According to r²SCAN+rVV10, K5TlBr6 (space group C2/m) has a shear modulus G of 8.7 GPa, a modulus of elasticity of 22.6 GPa, a Poisson's ratio ν of 0.30, a D_calc of 3.46 g/cm3, a modulus of hydrostatic compression of 18.4 GPa and a Ranganathan–Ostoja-Starzewski anisotropy index of 3.5.